{"compound": "tetragonal AgInMg2Se4", "space_group": "I-42m", "method": "r2SCAN+rVV10", "mean phonon frequency (Ag) [cm-1]": 73, "mean phonon frequency (Mg) [cm-1]": 247, "mean phonon frequency (In) [cm-1]": 126, "mean phonon frequency (Se) [cm-1]": 142}
{"compound": "monoclinic CrMnS4V", "space_group": "Cm", "method": "r2SCAN", "mean phonon frequency (Mn) [cm-1]": 178, "mean phonon frequency (Cr) [cm-1]": 219, "mean phonon frequency (V) [cm-1]": 198, "mean phonon frequency (S) [cm-1]": 260}
{"compound": "monoclinic As4HfPd4TiZr", "space_group": "Pm", "method": "r2SCAN", "mean phonon frequency (Hf) [cm-1]": 108, "mean phonon frequency (Zr) [cm-1]": 165, "mean phonon frequency (Ti) [cm-1]": 205, "mean phonon frequency (Pd) [cm-1]": 128, "mean phonon frequency (As) [cm-1]": 181}
{"compound": "Sr3CaO4", "space_group": "Pm-3m", "method": "r2SCAN", "mean phonon frequency (Sr) [cm-1]": 154, "mean phonon frequency (Ca) [cm-1]": 180, "mean phonon frequency (O) [cm-1]": 302}
{"compound": "orthorhombic B2BaGa2O7", "space_group": "Cmcm", "method": "r2SCAN", "mean phonon frequency (Ba) [cm-1]": 100, "mean phonon frequency (Ga) [cm-1]": 250, "mean phonon frequency (B) [cm-1]": 901, "mean phonon frequency (O) [cm-1]": 502}
{"compound": "monoclinic CoMn2S8Ti2", "space_group": "C2/m", "method": "r2SCAN", "mean phonon frequency (Co) [cm-1]": 142, "mean phonon frequency (Mn) [cm-1]": 192, "mean phonon frequency (Ti) [cm-1]": 178, "mean phonon frequency (S) [cm-1]": 242}
{"compound": "trigonal GeNiO6Sb", "space_group": "P-31c", "method": "r2SCAN+U", "mean phonon frequency (Ni) [cm-1]": 200, "mean phonon frequency (Ge) [cm-1]": 254, "mean phonon frequency (Sb) [cm-1]": 216, "mean phonon frequency (O) [cm-1]": 466}
{"compound": "Ni2Mo3O8", "space_group": "P63mc", "method": "r2SCAN+U", "mean phonon frequency (Ni) [cm-1]": 215, "mean phonon frequency (Mo) [cm-1]": 282, "mean phonon frequency (O) [cm-1]": 485}
{"compound": "orthorhombic AgCrS4Zr", "space_group": "Imma", "method": "r2SCAN", "mean phonon frequency (Ag) [cm-1]": 87, "mean phonon frequency (Cr) [cm-1]": 211, "mean phonon frequency (Zr) [cm-1]": 135, "mean phonon frequency (S) [cm-1]": 256}
{"compound": "orthorhombic CuK2N6O12Pb", "space_group": "Fmmm", "method": "r2SCAN", "mean phonon frequency (K) [cm-1]": 70, "mean phonon frequency (Pb) [cm-1]": 74, "mean phonon frequency (Cu) [cm-1]": 169, "mean phonon frequency (N) [cm-1]": 712, "mean phonon frequency (O) [cm-1]": 417}
{"compound": "Ni(O2)F", "space_group": "C2221", "method": "r2SCAN+U", "mean phonon frequency [cm-1]": 370, "Debye temperature of the mean phonon frequency [K]": 710, "widest phonon gap [cm-1]": 406, "zero point energy [meV/atom]": 68.8, "isochoric specific heat at 298 K [J/(g K)]": 0.692}
{"compound": "rhombohedral In4MgS8Sn", "space_group": "R3m", "method": "r2SCAN", "mean phonon frequency (Mg) [cm-1]": 231, "mean phonon frequency (In) [cm-1]": 110, "mean phonon frequency (Sn) [cm-1]": 102, "mean phonon frequency (S) [cm-1]": 218}
{"compound": "cubic As3Ga4Sb", "space_group": "P-43m", "method": "r2SCAN+rVV10", "mean phonon frequency (Ga) [cm-1]": 173, "mean phonon frequency (Sb) [cm-1]": 143, "mean phonon frequency (As) [cm-1]": 181}
{"compound": "Ba3TiSn2O9", "space_group": "P-3m1", "method": "r2SCAN", "mean phonon frequency (Ba) [cm-1]": 114, "mean phonon frequency (Ti) [cm-1]": 292, "mean phonon frequency (Sn) [cm-1]": 218, "mean phonon frequency (O) [cm-1]": 382}
{"compound": "orthorhombic C3H3F3NNaO3S", "space_group": "Pnma", "method": "r2SCAN+rVV10", "mean phonon frequency (Na) [cm-1]": 181, "mean phonon frequency (C) [cm-1]": 817, "mean phonon frequency (O) [cm-1]": 499, "mean phonon frequency (N) [cm-1]": 523, "mean phonon frequency (H) [cm-1]": 1607, "mean phonon frequency (S) [cm-1]": 671}
{"compound": "monoclinic Ge2O7SrZr", "space_group": "C2", "method": "r2SCAN", "mean phonon frequency (Sr) [cm-1]": 140, "mean phonon frequency (Zr) [cm-1]": 229, "mean phonon frequency (Ge) [cm-1]": 302, "mean phonon frequency (O) [cm-1]": 452}
{"compound": "hexagonal AlMnS7Y3", "space_group": "P63", "method": "r2SCAN", "mean phonon frequency (Y) [cm-1]": 133, "mean phonon frequency (Mn) [cm-1]": 150, "mean phonon frequency (Al) [cm-1]": 340, "mean phonon frequency (S) [cm-1]": 240}
{"compound": "A15 SnTa3", "method": "r2SCAN", "mean phonon frequency (Ta) [cm-1]": 116, "mean phonon frequency (Sn) [cm-1]": 159}
{"compound": "Li4NH", "space_group": "I41/a", "method": "r2SCAN", "mean phonon frequency (Li) [cm-1]": 402, "mean phonon frequency (N) [cm-1]": 409, "mean phonon frequency (H) [cm-1]": 812}
{"compound": "Rb2CaP2O6", "space_group": "R-3m", "method": "r2SCAN", "mean phonon frequency (Rb) [cm-1]": 88, "mean phonon frequency (Ca) [cm-1]": 228, "mean phonon frequency (P) [cm-1]": 602, "mean phonon frequency (O) [cm-1]": 454}
{"compound": "K2O8V3 fresnoite", "method": "r2SCAN+U", "mean phonon frequency (K) [cm-1]": 102, "mean phonon frequency (V) [cm-1]": 392, "mean phonon frequency (O) [cm-1]": 422}
{"compound": "rhombohedral Ag2Al7Ca3", "space_group": "R-3m", "method": "r2SCAN", "mean phonon frequency (Ca) [cm-1]": 169, "mean phonon frequency (Ag) [cm-1]": 97, "mean phonon frequency (Al) [cm-1]": 224}
{"compound": "rhombohedral Ba4LaMn3O12", "space_group": "R-3m", "method": "r2SCAN+U", "mean phonon frequency (Ba) [cm-1]": 87, "mean phonon frequency (La) [cm-1]": 136, "mean phonon frequency (Mn) [cm-1]": 315, "mean phonon frequency (O) [cm-1]": 359}
{"compound": "orthorhombic Cr2NiO4", "space_group": "Ima2", "method": "r2SCAN+U", "mean phonon frequency (Ni) [cm-1]": 212, "mean phonon frequency (Cr) [cm-1]": 323, "mean phonon frequency (O) [cm-1]": 487}
{"compound": "hexagonal Al7C3N3", "space_group": "P63mc", "method": "r2SCAN", "mean phonon frequency (Al) [cm-1]": 386, "mean phonon frequency (C) [cm-1]": 667, "mean phonon frequency (N) [cm-1]": 555}
{"compound": "Rb2Al2Sb2O7", "space_group": "P-3m1", "method": "r2SCAN", "mean phonon frequency (Rb) [cm-1]": 86, "mean phonon frequency (Al) [cm-1]": 481, "mean phonon frequency (Sb) [cm-1]": 167, "mean phonon frequency (O) [cm-1]": 441}
{"compound": "cordylite-(Ce) BaC4Ce2FNaO12", "method": "r2SCAN+U", "mean phonon frequency (Na) [cm-1]": 188, "mean phonon frequency (Ba) [cm-1]": 85, "mean phonon frequency (Ce) [cm-1]": 130, "mean phonon frequency (C) [cm-1]": 1014, "mean phonon frequency (O) [cm-1]": 495, "mean phonon frequency (F) [cm-1]": 201}
{"compound": "monoclinic O7P2Pd2", "space_group": "C2/c", "method": "r2SCAN", "mean phonon frequency (Pd) [cm-1]": 188, "mean phonon frequency (P) [cm-1]": 623, "mean phonon frequency (O) [cm-1]": 535}
{"compound": "monoclinic C10H18N2O6Zn2", "space_group": "P21/c", "method": "r2SCAN+rVV10", "mean phonon frequency (N) [cm-1]": 796, "mean phonon frequency (H) [cm-1]": 1707, "mean phonon frequency (Zn) [cm-1]": 184, "mean phonon frequency (C) [cm-1]": 874, "mean phonon frequency (O) [cm-1]": 470}
{"compound": "L12 CrPt3", "method": "r2SCAN", "mean phonon frequency (Cr) [cm-1]": 200, "mean phonon frequency (Pt) [cm-1]": 120}
{"compound": "alpha-BrNTi", "space_group": "Pmmn", "method": "r2SCAN+rVV10", "mean phonon frequency (Ti) [cm-1]": 277, "mean phonon frequency (N) [cm-1]": 535, "mean phonon frequency (Br) [cm-1]": 121}
{"compound": "monoclinic CoCrInS3", "space_group": "P21/m", "method": "r2SCAN", "mean phonon frequency [cm-1]": 197, "Debye temperature of the mean phonon frequency [K]": 379, "widest phonon gap [cm-1]": 13, "zero point energy [meV/atom]": 36.7, "isochoric specific heat at 298 K [J/(g K)]": 0.424}